We ran r2SCAN on Bi2InGaO6 [P-6m2] and found that its electron effective mass is 0.41 m_e.
When Al6P5As [P3m1, no. 156] is calculated with PET-MAD-S 1.6 (machine-learned potential), the elastic constant C44 is 41.00 GPa, the Poisson's ratio (Hill average) is 0.251, the Vickers hardness (empirical estimate) is 6.994 GPa, the longitudinal speed of sound in a polycrystal is 7.332 km/s, the transverse speed of sound in a polycrystal is 4.227 km/s and the elastic Debye temperature is 507.2 K.
We ran PET-OMat-S (machine-learned potential) on rock-salt SnSe [Fm-3m, no. 225] (under biaxial strain of +1% in the (001) plane) and found that its energy relative to the unstrained cell is 2.100 meV/atom and its mean in-plane stress, positive in tension is 1.181 GPa.
We ran GLLB-SC on ordered W0.75Mo0.25Te2 [P-6m2, no. 187] and found that its electron effective mass is 0.48 m_e.